Compound & System & Theory & Remark & Isotropic ²⁷Al hyperfine coupling a [MHz] & Axial ²⁷Al hyperfine coupling b (A∥ = a + 2b) [MHz] \\
\hline
α-Al$_2$O$_3$ & Al monovacancy (VAl), charge +1, spin 1, about C1 symmetry, nucleus: Al with 6 O at 1.84 to 2.01 Å, 1.87 Å from the atom with the most spin, mean of 2 alike & PBEsol on HSE06 geometries & the state is in doubt; the isotropic part lacks core polarization & -8.11 & 0.47 \\
AlN & O-H pair (O$_{\mathrm{N}}$–H$_{\mathrm{i}}$), charge +1, spin 1/2, about Cs symmetry, nucleus: Al with 3 N at 1.87 to 1.89 Å, 1 H at 1.96 Å and 1 O at 1.98 Å, 1.96 Å from the atom with the most spin, mean of 2 alike & DD-PBE0 on HSE06 geometries & this charge is never the stable one; the isotropic part lacks core polarization & -26.6 & 2.06 \\